First-principles data

r2SCAN+rVV10 with HSE06 band edges gives cubic ZnS(110) covered by tetragonal CuGaS2(110) a valence band discontinuity ΔE_v (positive if higher in CuGaS2) of 0.92 eV.

r2SCAN+rVV10 gives Fm-3m Cu(111) on I41/amd HfSiO4(100) a shortest interatomic distance across the interface of 1.98 Å and an interface dipole barrier of 0.34 eV.

r2SCAN with HSE06 band edges predicts that Ti on SiGe(110) has an n-type SBH of 0.60 eV and a p-type SBH of 0.43 eV.

r2SCAN with HSE06 band edges predicts that the β-Ga2O3(010)/PdCu interface (remark: this method failed its lab check) has an n-type SBH of 1.55 eV and a p-type SBH of 2.63 eV.

DFT (r2SCAN) gives the AlN(0001)/RhTe interface an interfacial energy of 1.86 J m-2.

r2SCAN+rVV10 with HSE06 band edges gives Nb(100)/ML WSi2N4 (remark: the sheet didn't stay whole; this method failed a lab check: a barrier's change between two contacts, against spectra) an n-type SBH of 0.806 eV and a p-type SBH of 1.888 eV.

r2SCAN+rVV10 predicts that tetragonal CuInSe2(110) covered by tetragonal AlGaAs2(112) [zincblende (110)], lattice match 2 (remark: not checked against measurements) has a valence band discontinuity ΔE_v (positive if higher in AlGaAs2) of -0.38 eV and a conduction band discontinuity ΔE_c (positive if higher in AlGaAs2) of 0.98 eV.

HSE06 + spin-orbit coupling predicts that the In0.75Al0.25As–GaSb heterointerface, coherently strained to (001)-oriented GaSb has a conduction band discontinuity ΔE_c (positive if higher in GaSb) of 0.573 eV, a valence band discontinuity ΔE_v (positive if higher in In0.75Al0.25As) of -0.615 eV, a calculated band gap E_g of In0.75Al0.25As of 0.631 eV and a calculated band gap E_g of GaSb of 0.589 eV.

r2SCAN+rVV10 with HSE06 band edges gives tetragonal SrO2(001) covered by cubic CaTe(100) a valence band discontinuity ΔE_v (positive if higher in CaTe) of 2.39 eV and a conduction band discontinuity ΔE_c (positive if higher in CaTe) of -0.29 eV.

HSE06 + spin-orbit coupling gives Ge/Zn0.9375Mg0.0625Se on Ge(110) (remark: this method failed a lab check: barrier for electrons) a conduction band discontinuity ΔE_c (positive if higher in Zn0.9375Mg0.0625Se) of 0.034 eV.

r2SCAN+rVV10 with HSE06 band edges gives Pnnm CuSe2(101) on P42/mnm TiO2(110) (remark: this method failed a lab check: a barrier's change between two metals on one substrate) an n-type SBH of 0.70 eV and a p-type SBH of 2.67 eV.

DFT (r2SCAN) gives crystalline VWN2 on amorphous HfSiO4 with 4.5 O/nm² between them (remark: a learned potential made the glass; this method failed its lab check) an effective workfunction Φ_eff of 5.160 eV.

r2SCAN+rVV10 gives cubic Ge(110)/cubic SiC2N4(110) an interface separation energy of 0.74 J m-2, a shortest interatomic distance across the interface of 1.93 Å and an interface dipole barrier of -0.05 eV.

r2SCAN+rVV10 with HSE06 band edges predicts that antifluorite Li2O(111) covered by rhombohedral ZnTiO3(0001) has a valence band discontinuity ΔE_v (positive if higher in ZnTiO3) of -0.63 eV and a conduction band discontinuity ΔE_c (positive if higher in ZnTiO3) of -2.53 eV.

r2SCAN+rVV10 with HSE06 band edges gives Sr-terminated orthorhombic perovskite-structured SrHfO3(101) with a K(110) overlayer an n-type SBH of 1.80 eV.

r2SCAN with HSE06 band edges predicts that the AlGaN2(0001)/ZrW2 interface (remark: this method failed its lab check) has an n-type SBH of 0.90 eV and a p-type SBH of 3.28 eV.